{"formula": "aqueous cleavage of the Sn-O bond of Sn(OH)3-OGa(OH)2(H2O) (a cluster model of an oxide of In, Ga, Zn or Sn, such as IGZO or ITO) by F⁻", "case": "3 added explicit waters, c(etchant) = 1 mol/L, via initial addition of the new group to the metal", "xc": "PBE0-D3(BJ)/SMD//B3LYP-D4", "remark": "this method missed its lab check; includes the metal's uptake of water; the metal may hold too few waters; forms with a further bridge, which can be much lower, were left out", "Gibbs free energy of the reactant complex relative to the separated reactants at 25 °C [kJ/mol]": -56.2, "relative Gibbs energy of TS1 (Sn-F bond forming and H transfer, 25 °C, separated reactants taken as zero) [kJ/mol]": -23.5, "G(intermediate) − G(separated reactants) at 25 °C (bond intact, new non-aqua ligand on the metal) [kJ/mol]": -73.8, "ΔG‡(TS2) with respect to the separated reactants for Sn–O bond scission at 25 °C [kJ/mol]": -30.6, "Gibbs free energy of the product complex relative to the separated reactants at 25 °C [kJ/mol]": -59.6}